DFT results

Calculations on Al(111) [Fm-3m] deposited on Sr3GaN3(0001) [P6_3/m] with r2SCAN+rVV10 yield a shortest distance across of 1.87 Å and an interface dipole of 1.85 eV.
Calculations on TmTl(111) [Pm-3m] deposited on InS(010) [Pnnm] with r2SCAN+rVV10 yield a shortest distance across of 2.52 Å and an interface dipole of -3.23 eV.
Calculations on P213 CoSi(100) on Fm-3m LaP(100) with r2SCAN+rVV10 yield a shortest distance across of 2.35 Å and an interface dipole of 1.07 eV.
Calculations on PrCd(110) [Pm-3m] deposited on AlSb(110) [F-43m] with r2SCAN+rVV10 yield a shortest distance across of 2.79 Å and an interface dipole of -0.745 eV.
Calculations on Cu(100) [Fm-3m] deposited on Si(100) [Fd-3m], fit 3 with r2SCAN+rVV10 yield a shortest distance across of 2.32 Å and an interface dipole of -0.295 eV.
With r2SCAN+rVV10, we obtain for Mg(10-10) [P6_3/mmc] deposited on HfO2(011) [Pbca], fit 4 a shortest distance across of 2.02 Å and an interface dipole of 0.904 eV.
Calculations on HfGe2(001) [Cmcm] deposited on BaAgP(10-12) [P6_3/mmc] with r2SCAN+rVV10 yield a shortest distance across of 2.40 Å and an interface dipole of 1.31 eV.
Calculations on WB2(0001) [P6_3/mmc] deposited on Sr3Sn2O7(001) [Cmcm] with r2SCAN+rVV10 yield a shortest distance across of 2.09 Å and an interface dipole of 1.33 eV.
With r2SCAN+rVV10, we obtain for TlF(100) [Pbcm] deposited on Cu3NbS4(110) [P-43m] a shortest distance across of 1.94 Å.
Calculations on Y2C(10-14) [R-3m] deposited on GaSb(110) [F-43m] with r2SCAN+rVV10 yield a shortest distance across of 2.02 Å and an interface dipole of -1.42 eV.
With r2SCAN+rVV10, we obtain for Fm-3m Ag(111) on Pna21 CdP2(100), fit 2 a shortest distance across of 2.55 Å and an interface dipole of 0.344 eV.
Calculations on Fddd TiSi2(111) on Pnma LaRhO3(001) with r2SCAN+rVV10 yield a shortest distance across of 1.67 Å and an interface dipole of 0.758 eV.
Calculations on ErMg(100) [Pm-3m] deposited on La2Si2O7(011) [P2_1/c] with r2SCAN+rVV10 yield a shortest distance across of 2.19 Å and an interface dipole of 3.15 eV.
With r2SCAN+rVV10, we obtain for Ta2Se(001) [P4/nmm] deposited on ZnTe(110) [F-43m] a shortest distance across of 3.66 Å and an interface dipole of -0.0784 eV.
Calculations on Im-3m Na(100) on Fm-3m SrTe(100) with r2SCAN+rVV10 yield a shortest distance across of 3.05 Å and an interface dipole of 0.225 eV.
Calculations on TaS2(0001) [P6_3/mmc] deposited on BaGeO3(001) [P2_12_12_1] with r2SCAN+rVV10 yield a shortest distance across of 2.81 Å and an interface dipole of 0.724 eV.
Calculations on P-62m Pd2Si(10-10) on Cmcm BaPd(010) with r2SCAN+rVV10 yield a shortest distance across of 2.38 Å and a contact potential of 2.56 eV.
With r2SCAN+rVV10, we obtain for TaB2(0001) [P6/mmm] deposited on InP(111)B [F-43m], fit 2 a shortest distance across of 2.51 Å and an interface dipole of -0.178 eV.
With r2SCAN+rVV10, we obtain for Pm-3m PrHg(100) on Fm-3m LiF(100) a shortest distance across of 2.80 Å and an interface dipole of 1.99 eV.
Calculations on Au(111) [Fm-3m] deposited on NiCl2(0001) [R-3m] with r2SCAN+rVV10 yield a shortest distance across of 3.26 Å and an interface dipole of 0.0394 eV.
With r2SCAN+rVV10, we obtain for SrTe(100) [Fm-3m] deposited on BAs(100) [F-43m] a shortest distance across of 2.77 Å.
With r2SCAN+rVV10, we obtain for Lu(0001) [P6_3/mmc] deposited on Rb2O(111) [Fm-3m] a shortest distance across of 3.91 Å and an interface dipole of 1.78 eV.
Calculations on GaS(0001) [P6_3/mmc] deposited on SiO2(101) [P4_12_12] with r2SCAN+rVV10 yield a shortest distance across of 1.87 Å and an interface dipole of -2.09 eV.
Calculations on Sn(100) [I4_1/amd] deposited on Sr2TiO4(001) [I4/mmm] with r2SCAN+rVV10 yield a shortest distance across of 2.21 Å and an interface dipole of 2.42 eV.
With r2SCAN+rVV10, we obtain for ScS(100) [Fm-3m] deposited on BaB2Se6(001) [Cmce] a shortest distance across of 2.65 Å and an interface dipole of -1.72 eV.
With r2SCAN+rVV10, we obtain for Pm-3m FeCo(110) on Ia-3 AgSbF6(110) a shortest distance across of 1.92 Å and an interface dipole of -1.49 eV.
Calculations on Sn(100) [I4_1/amd] deposited on Ca2ZnN2(110) [I4/mmm] with r2SCAN+rVV10 yield a shortest distance across of 2.33 Å and an interface dipole of 1.31 eV.
With r2SCAN+rVV10, we obtain for ScSb(100) [Fm-3m] deposited on BaMoO4(001) [I4_1/a], fit 2 a shortest distance across of 2.07 Å and an interface dipole of 1.03 eV.
Calculations on Al(111) [Fm-3m] deposited on B6O(0001) [R-3m], fit 2 with r2SCAN+rVV10 yield a shortest distance across of 2.43 Å and an interface dipole of -0.551 eV.
With r2SCAN+rVV10, we obtain for NiB(010) [Cmcm] deposited on ZrO2(001) [P4_2/nmc] a shortest distance across of 1.95 Å and an interface dipole of 0.393 eV.
With r2SCAN+rVV10, we obtain for NiSi(111) [Pnma] deposited on NaMgAs(001) [P4/nmm] a shortest distance across of 2.38 Å and an interface dipole of 2.24 eV.
With r2SCAN+rVV10, we obtain for MgS(100) [Fm-3m] deposited on C(100) [Fd-3m] a shortest distance across of 1.97 Å and an interface dipole of -3.21 eV.